Simulation summary

Hf$_{2}$CuSi$_{4}$ (Cmcm, #63), (001) facet, 7.3 Å film
functional: BEEF-vdW
N(E) within ~0.2 eV of E$_{F}$: 0.458 states/eV per atom

NpOs2Si2 (I4/mmm), (100) surface, 6.2 Å film
functional: r²SCAN
remark: doubtful: the cell isn't fully relaxed
N(E) within ~0.2 eV of E$_{F}$: 0.785 states/eV per atom
near-E$_{F}$ spin polarization: 27.55 %
maximum spin magnetic moment on a single atom: 3.779 Bohr magnetons

Ti$_{4}$NbN$_{4}$ (I4/m, #87)
functional: GGA-PBEsol
N(E) within ~0.2 eV of E$_{F}$: 0.487 states/eV per atom
modulus of rigidity (Hill average): 153.7 GPa
Hill-averaged Young's modulus: 386.3 GPa
elastic tensor component C$_{11}$: 513.2 GPa
elastic tensor component C$_{12}$: 145.2 GPa
elastic tensor component C$_{13}$: 150.2 GPa

Ag$_{2}$CuAl (P4mm, #99)
functional: r2SCAN-L
N(E) within ~0.2 eV of E$_{F}$: 0.249 states/eV per atom
average Fermi velocity: 10.19 10⁵ m/s

Ca$_{3}$IrAl$_{3}$Si$_{2}$ (P$\bar{6}$2m, #189), (10$\bar{1}$0) facet, 17.8 Å film
functional: r²SCAN
N(E) within ~0.2 eV of E$_{F}$: 0.585 states/eV per atom

Au2Al (Fm-3m)
functional: r²SCAN
N(E) within ~0.2 eV of E$_{F}$: 0.317 states/eV per atom
average Fermi velocity: 13.72 10⁵ m/s

Nb$_{2}$PtGa$_{3}$ (P6$_{3}$/mmc, #194), (10$\bar{1}$0) facet, 13.4 Å film
functional: HSE
N(E) within ~0.2 eV of E$_{F}$: 0.371 states/eV per atom

ordered Mg$_{0.5}$Cd$_{0.5}$Te (C2/m, #12)
functional: MS-B86bl
N(E) within ~0.2 eV of E$_{F}$: 0.255 states/eV per atom

Ti$_{2}$ZrMoC$_{4}$ (R3m, #160), (11$\bar{2}$0) facet, 7.8 Å film
functional: GGA-PBEsol
N(E) within ~0.2 eV of E$_{F}$: 0.379 states/eV per atom

SrCoSi (P4/nmm, #129), (100) facet, 5.8 Å film
functional: r2SCAN+rVV10
N(E) within ~0.2 eV of E$_{F}$: 0.739 states/eV per atom

YbCr$_{2}$Si$_{2}$ (I4/mmm, #139), (100) facet, 3.7 Å film
functional: r²SCAN
remark: 4f moments left out
N(E) within ~0.2 eV of E$_{F}$: 0.412 states/eV per atom
near-E$_{F}$ spin polarization: 69.99 %
maximum spin magnetic moment on a single atom: 3.706 Bohr magnetons

MnNi$_{2}$Zn (Fm$\bar{3}$m, #225), (110) facet, 8.0 Å film
functional: HISS
N(E) within ~0.2 eV of E$_{F}$: 0.280 states/eV per atom
maximum spin magnetic moment on a single atom: 4.329 Bohr magnetons